Computed values

protolysis reaction RuCl4(g) + (CH3)2NNH2(g) → Ru(CH3N(CH3)NH)Cl3(g) + HCl(g) by r²SCAN-D4//ωB97X-D3(BJ) (remark: the same calculation in ωB97M-V missed its lab check on activation energies; the saddle lies below the separated products; a ground state's spin is unsure) → activation enthalpy at 298 K (from separated reactants, singlet path) -70.1 kJ/mol
the reaction CHCHO* → HCO* + CH* on Rh(100) by optB88-vdW//rev-vdW-DF2 (remark: the same calculation in rev-vdW-DF2 missed its lab check) → activation barrier from the adsorbed reactant 1.24 eV
H/Si0.5Ge0.5(100)-(2×1) with two H per dimer, one on each atom, Cl atom (bonded to Ta; Cl-Ta 2.26 Å) of intact adsorbed TaCl5, at a coverage of 0.82/nm² by r²SCAN on r²SCAN+rVV10 geometries (remark: one random arrangement of the alloy) → Bader charge of Cl (ground state) -0.47 e, Bader charge of Cl (with the core hole, counting its charge) 0.13 e, adsorbate's gain of Bader electrons with the core hole (which overstates the charge transfer) 0.22
monoclinic O2Zr (space group P21/c), Nb-vacancy pair (Nb_Zr–V_Zr), ground-state configuration in each charge state by DD-r²SCAN (remark: the supercell may bias an open shell's anisotropy; not checked against measurements) → lowest principal value of the elastic dipole (positive if it expands the crystal) (charge -4, Fermi level at the valence band top) 3.0 eV, middle principal value of the elastic dipole (positive if it expands the crystal) (charge -4, Fermi level at the valence band top) 6.2 eV, highest principal value of the elastic dipole (positive if it expands the crystal) (charge -4, Fermi level at the valence band top) 21.4 eV
the aqueous cleavage of the Ge-Si bond of GeH2-Si on an edge of a ten-atom cage cut from silicon and capped with H, as on a (100) face, with Si elsewhere (a cluster model of SiGe) by water, 3 further explicit waters, in pure water, direct path with no adduct by LC-ωPBE-D3(BJ)/SMD//B3LYP-D4 (remark: this method missed its lab check; rough, as its top isn't a saddle; ωB97M-V's barriers for Ge and SiGe are far above those from measured etch rates) → Gibbs energy barrier at 25 °C (largest rise from the reactants or any minimum reached first) 193.9 kJ/mol, log10 of the Eyring rate per bond in s⁻¹ (25 °C, in pure water) -21.2
reactant complex of the gas-phase protolysis ScCp2Cl + HCOOH → Sc(HCOO)Cp2 + HCl, multiplicity: singlet by r²SCAN-D4//ωB97X-D3(BJ) (remark: not checked against measurements) → enthalpy at 298 K relative to the separated reactants -114.7 kJ/mol
[Ru(C3H4N2)3(H2O)3]³⁺ in aqueous solution, octahedral, doublet, ligand bound by 3 ring N, protonated at ring N ×3; ligand, in any protonation state: imidazole by ωB97M-V/SMD//B3LYP-D4 with no outer waters → HOMO energy -9.423 eV, LUMO energy (may be a diffuse state) -1.742 eV, continuum solvation energy -1531.0 kJ/mol, dipole moment (about the center of mass) 8.93 D
a-SiO2 functionalized with OH at 4.1 groups/nm², Si atom (in F2Si; bonded to 2 F, and to 2 O of the surface) of the adsorbed product of the step O-H* + O-SiF3* → (O)2SiF2* + HF (earlier: SiF4 binds at O-H and loses F as HF), at a coverage of 0.69/nm² by HSE06 ΔSCF on r²SCAN+rVV10 geometries (remark: its lab check passed, but had no case like this; one small patch, and a learned potential made the glass; the surface is metastable, as it has a lower form; the product may have lower forms) → core-level Si 2p3/2 binding energy (from the vacuum level of the adsorbate-free surface, calibrated to one measured line) 110.15 eV, core-level Si 2p3/2 binding-energy shift (relative to the substrate's own line) 1.24 eV
porous organosilicate glass (SiCOH) with two methyl groups to three Si (modelled as Si27C18O45H54), one NO molecule, at one cell's bottleneck, centred 2.6 Å from the nearest atom of the undisturbed glass, closest contact N to H 2.72 Å, at the transition state by r²SCAN+rVV10 (remark: the glass is a bond-switching model; the search can miss sites where the gas takes an electron or reacts; the top is approximate, as no saddle converged) → Bader charge of the molecule -0.01 e, share of the free molecule's spin that stays on it 0.99, bond length in the molecule 1.165 Å, largest displacement of an atom of the glass 0.29 Å, strain energy of the glass 0.01 eV
the reaction HfCp2Cl* → HfCp2* + Cl* on Hf/N-terminated HfN(100) by harmonic transition-state theory on optB88-vdW//rev-vdW-DF2 (remark: the same calculation in rev-vdW-DF2 missed its lab check on barriers) → log10 of the forward rate constant in s⁻¹ (200 °C) 7.2, log10 of the forward rate constant in s⁻¹ (300 °C) 8.2, log10 of the forward rate constant in s⁻¹ (400 °C) 8.8, log10 of the backward rate constant in s⁻¹ (300 °C, per site at unit coverages) 9.3
AlCl2F* → AlClF* + Cl* on the Al-terminated NiAl(100) surface by r²SCAN+rVV10//rev-vdW-DF2 (remark: the same calculation in rev-vdW-DF2 missed its lab check) → activation barrier from the adsorbed reactant 0.30 eV, energy of the transition state relative to the gas-phase reactant -2.69 eV
reaction Ru(chd)(CO)3(g) + AlH(CH3)2(g) → RuAl(s) + 1/2 chd(g) + 1/2 C6H6(g) + 3 CO(g) + 2 CH4(g), chd: 1,3-cyclohexadiene by optB88-vdW//rev-vdW-DF2 (remark: this method missed its lab check, putting depositions too far uphill) → electronic reaction energy -0.32 eV, reaction free energy with each gas at 1 bar (200 °C) -2.78 eV, reaction free energy with each gas at 1 bar (300 °C) -3.27 eV, reaction free energy with each gas at 1 bar (400 °C) -3.75 eV
gas-phase reaction between Al(CH3)3 and atomic O yielding Al(CH2)(CH3)2 and OH by abstraction by ωB97X-D3(BJ) → C-H distance (reacting bond in the first reactant) 1.10 Å, C-H Mayer bond order (reacting bond in the first reactant) 0.94, Hirshfeld charge on the Al in the first reactant 0.59 e, Hirshfeld charge on the C at the reaction site in the first reactant -0.32 e
gaseous BFI, name: fluoroiodoboron by binary-encounter-Bethe (BEB) theory on G0W0 levels//ωB97X-D3(BJ) (remark: not checked against measurements) → total electron-impact ionization cross section at 10 eV 0.0944 Å², total electron-impact ionization cross section at 12 eV 0.709 Å², total electron-impact ionization cross section at 15 eV 1.95 Å², total electron-impact ionization cross section at 20 eV 3.77 Å², total electron-impact ionization cross section at 30 eV 6.21 Å², total electron-impact ionization cross section at 50 eV 7.87 Å²
amorphous InGaZnO_x (In/Ga/Zn molar ratio 2/3/1), In atom (bonded to 6 O at 2.04 to 2.40 Å), pristine, quenched model 3 by r2SCAN (remark: such values missed their lab check, which had only other elements; a learned potential made the glass) → quadrupole coupling C_Q of ¹¹⁵In 231 MHz, field-gradient asymmetry η 0.79
hexagonal La2O3, N atom occupying an O lattice site (N_O), M_tot = 0 μ_B at q = +1, M_tot = 1 μ_B at q = 0, metastable state at q = +1 by DD-r²SCAN (remark: one charge is never the lowest (negative U); a lower electronic state was found; the carrier changes its orbital on the way; one vibration describes it poorly; the host also self-traps holes; from an extrapolated curve; such barriers missed their lab check, and real ones can be far lower) → classical capture barrier from the configuration-coordinate curves (hole capture at charge 0) 0.16 eV